We ran mBEEF on Cd1 O6 Sr2 Te1 in C2/m (remark: doubtful) and found that its hole mass (harmonic mean over directions) is 2.445 m_e.
We ran LDA on H3 I6 Sc2 Y1 in Cm and found that its hole mass (harmonic mean over directions) is 1.316 m_e.